DFT results

bare (100)-oriented silicon surface with asymmetric dimers in a primitive (2×2) pattern, Cl atom (bonded to Si) of intact adsorbed SiMe2Cl2, adsorbate coverage of 0.85 per nm² by r2SCAN+rVV10 (remark: at best metastable, as a reacted form is lower) -> bonded Cl–Si distance 2.05 angstrom, height relative to the topmost heavy atom of the surface before adsorption 4.8 angstrom